First-principles data

According to r2SCAN ΔSCF on r2SCAN+rVV10 geometries, a C atom (in C6H18N3Ti; bonded to 3 H and N; one of 6 alike) of the adsorbed product of the step N-H* + Ti(NMe2)4 → N-Ti(NMe2)3* + HNMe2 on β-Si3N4(0001) slab terminated by 6.0 NH2 and 6.0 NH per square nanometer of surface (surface coverage 0.67 nm⁻²) (remark: its lab check passed, but had no case like this; the product may have lower forms) has a binding energy E_b of the carbon 1s level with respect to the vacuum level of the surface without adsorbates (calibrated to one measured line) of 289.93 eV.

According to HSE06 (partly with r2SCAN force constants) + T-matrix and Boltzmann transport, iron substituting for aluminum (Fe_{Al}) in alpha-Al2O3 [#167] (charge state +2, 3 unpaired electrons, free-carrier scattering neglected, defect concentration 1 × 10²⁰ cm⁻³, directionally averaged) (remark: the same calculation in r2SCAN missed its lab check on dopants that give free carriers; the defect's scattering is probably a little low; leaves out scattering by the defect's spin or reorientation) has a κ_lat at 300 K with boundary scattering (L = 20 nm) of 11.1 W m-1 K-1, a κ_lat at 300 K with boundary scattering (L = 100 nm) of 18.1 W m-1 K-1 and a κ_lat at 300 K with boundary scattering (L = 1000 nm) of 26.7 W m-1 K-1.

According to hybrid DFT (HSE06), a vacancy–fluorine defect pair (V_{Ge}–F_{i}) in Ge (at the measured lattice, charge -2, spin 1/2, about C1 symmetry, nucleus: F with 1 Ge at 1.80 Å, part of the defect, 2.6 Å from the atom with the most spin) (remark: probably depends on the cell's size; sensitive to the k-mesh; in a test radical the isotropic part was over 25% off the all-electron value) has a smallest-magnitude principal value of the ¹⁹F hyperfine tensor of 1.00 MHz, a middle-magnitude ¹⁹F HFC tensor principal component of 8.90 MHz, a principal fluorine-19 hyperfine coupling of greatest magnitude of 65.4 MHz and a core-polarization contribution to the isotropic ¹⁹F hyperfine constant of -16.1 MHz.

At the RPBE on rescaled rev-vdW-DF2 geometries level, Sn in place of one W atom 3.1 Å below the Si-terminated tetragonal WSi2(112) surface (remark: the same calculation in rev-vdW-DF2 missed its lab check on pure metals; metastable, as a structure with a displaced host atom lies lower) shows a substitutional defect formation energy with chemical potentials from solid α-Sn and solid W of 3.83 eV and a ΔE_seg (this site minus the equivalent site at 5.1 Å depth) of -0.71 eV.

According to LAK on r2SCAN geometries, an In atom (bonded to 5 O and 1 H; to 6 O without the defect; 1.85 Å from the defect) at interstitial H (charge -1; as H on metal; nearest metals Zn at 1.7 Å, In at 1.8 Å, Ga at 2.9 Å, Zn at 3.0 Å and In at 3.2 Å) in amorphous InGaZnO4 (a-InGaZnO4) (remark: such values missed their lab check, which had only other elements; a learned potential made the glass; usually not the lowest form at this charge; includes a lasting rearrangement of the glass) has a ¹¹⁵In NMR quadrupolar coupling parameter C_Q of 98 MHz.

At the LAK level, CaCu5 [P6/mmm] (r2SCAN structure) shows an average Fermi velocity of 8.38 ×10⁵ m/s.

At the RPBE//rev-vdW-DF2 level, Al(CH3)2I adsorbed on the Cu (111) facet (remark: the same calculation in rev-vdW-DF2 missed its lab check) shows a chemisorption or physisorption energy (negative if bound) of -0.48 eV and an E_form using solid Al and CH4, HI and H2 gases as references of -0.13 eV.

According to LAK on r2SCAN geometries, an O atom (bonded to 1 In, 2 Ga and 1 Zn; 3.54 Å from the defect) at interstitial H (charge -1; as a hydroxyl; nearest metals Ga at 2.4 Å, Ga at 2.4 Å, In at 2.6 Å, In at 2.6 Å and Ga at 3.0 Å) in amorphous In-Ga-Zn oxide (In:Ga:Zn = 1:3:2) (remark: such values missed their lab check; a learned potential made the glass; it may ionize in a larger cell; metals trap two of the electrons, and in HSE06 such forms are almost never as stable as charge +1; the sign means little, as η is near 1) has a ¹⁷O NMR quadrupolar coupling parameter C_Q of 2.88 MHz.

At the rev-vdW-DF2 level, AlH3(N(CH3)3) adsorbed on Al-terminated θ-CuAl2(001) precovered with 8.2 Cl per nm² (simulation cell of 1.46 nm² in the surface plane) (remark: this method missed its lab check on clean surfaces; the surface itself rearranges) shows a chemisorption or physisorption energy (negative if bound) of -2.10 eV.

At the DD-PBE0 level, F-doped amorphous In-Zn-O (one F_O, In:Zn = 1:5) (site: O, original first shell: 3 Zn at 1.96/1.98/2.00 Å + 1 In at 2.23 Å) (remark: a learned potential made the glass; not checked against measurements; one site in one model) shows an O-vacancy filling reaction energy vs. ½F2 (q_empty = 0, q_filled = +1, E_F at CBM, favorable below zero) of -4.22 eV and an O-vacancy filling reaction energy vs. ½F2 (q_empty = +2, q_filled = +1, E_F at CBM, favorable below zero) of -5.04 eV.

At the rev-vdW-DF2//r2SCAN+rVV10 level, (benzene)(1,3-cyclohexadiene)ruthenium adsorbed on a full inhibitor layer of acetic acid (bound by AcOH → C2H3O2* + ½ H2; 5.6 per nm²), less one molecule per cell, on bare TiN(100) (1.78 nm² cell) (remark: not checked against measurements; its electronic state is in doubt) shows a molecular E_ads, negative for exothermic adsorption of -0.89 eV.

At the rev-vdW-DF2 on r2SCAN+rVV10 geometries level, single Re atom on suspended single-layer 1H-MoS2 with one V_S in the top face (remark: the same calculation in r2SCAN+rVV10 missed its lab check) shows a ΔE_TS for passing through the sheet (ref. adatom on pristine sheet) of 0.41 eV.